Calculated properties

Task: estimate the r²SCAN+U result for trirutile NiO6Sb2 (at 600 kelvin).
Answer: frequency below which heat is carried in 100 nm grains (50%) 113 cm-1 and frequency below which heat is carried in 100 nm grains (90%) 256 cm-1

Q: What does r2SCAN give for Ag2CaP2Sr (P-3m1) (at 300 kelvin)?
A: The frequency below which heat is carried in 100 nm grains (50%) is 69 cm-1 and the frequency below which heat is carried in 100 nm grains (90%) is 151 cm-1.

Task: estimate the r2SCAN result for CuInO(PO4) (Pnma) (at 300 K).
Answer: frequency below which heat is carried in 100 nm grains (50%) 66 cm-1 and frequency below which heat is carried in 100 nm grains (90%) 184 cm-1

Q: What does r²SCAN+rVV10 give for BO3Sb (P2_1/c) (at 300 kelvin)?
A: The frequency below which heat is carried in 100 nm grains (50%) is 54 cm-1 and the frequency below which heat is carried in 100 nm grains (90%) is 378 cm-1.

Task: estimate the r²SCAN+rVV10 result for HgKSnTe4Tl (I222) (at 300 kelvin).
Answer: frequency below which heat is carried in 100 nm grains (50%) 25 cm-1 and frequency below which heat is carried in 100 nm grains (90%) 68 cm-1

Task: estimate the r²SCAN+U result for α-Co2O7P2 (P2_1/c) (at 600 kelvin).
Answer: frequency below which heat is carried in 100 nm grains (50%) 68 cm-1 and frequency below which heat is carried in 100 nm grains (90%) 284 cm-1

Q: What does r²SCAN+U give for NiFeO(PO4) (Pnma) (at 600 K)?
A: The frequency below which heat is carried in 100 nm grains (50%) is 79 cm-1 and the frequency below which heat is carried in 100 nm grains (90%) is 287 cm-1.

Task: estimate the r2SCAN result for Ca6N5V (P6_3/mcm) (at 300 kelvin).
Answer: frequency below which heat is carried in 100 nm grains (50%) 86 cm-1 and frequency below which heat is carried in 100 nm grains (90%) 229 cm-1

Task: estimate the r²SCAN+U result for NiIrF6 (R-3) (at 600 K).
Answer: frequency below which heat is carried in 100 nm grains (50%) 68 cm-1 and frequency below which heat is carried in 100 nm grains (90%) 197 cm-1

Task: estimate the r²SCAN+U result for CrO4U (Pbcn) (at 600 kelvin).
Answer: frequency below which heat is carried in 100 nm grains (50%) 77 cm-1 and frequency below which heat is carried in 100 nm grains (90%) 238 cm-1

Q: What does r2SCAN give for Ac4O2S3F2 (P-3m1) (at 600 K)?
A: The frequency below which heat is carried in 100 nm grains (50%) is 64 cm-1 and the frequency below which heat is carried in 100 nm grains (90%) is 129 cm-1.

Q: What does r²SCAN+rVV10 give for AuSTe2 (P-1) (at 300 kelvin)?
A: The frequency below which heat is carried in 100 nm grains (50%) is 30 cm-1 and the frequency below which heat is carried in 100 nm grains (90%) is 78 cm-1.

Q: What does r²SCAN+U give for V2OF4 (C2/c) (at 300 K)?
A: The frequency below which heat is carried in 100 nm grains (50%) is 87 cm-1 and the frequency below which heat is carried in 100 nm grains (90%) is 259 cm-1.

Task: estimate the r²SCAN+rVV10 result for BaAu2SnSe4 (I222) (at 300 K).
Answer: frequency below which heat is carried in 100 nm grains (50%) 28 cm-1 and frequency below which heat is carried in 100 nm grains (90%) 74 cm-1

Q: What does r2SCAN give for shandite Co3InS2Sn (at 600 kelvin)?
A: The frequency below which heat is carried in 100 nm grains (50%) is 110 cm-1 and the frequency below which heat is carried in 100 nm grains (90%) is 236 cm-1.

Task: estimate the r²SCAN+rVV10 result for AuFrS3Si (C2/m) (at 300 kelvin).
Answer: frequency below which heat is carried in 100 nm grains (50%) 30 cm-1 and frequency below which heat is carried in 100 nm grains (90%) 276 cm-1